AlInO₃ (10-10) in #194, 8.5 Å film; HSE06@PBE; electron affinity (EA): 3.93 eV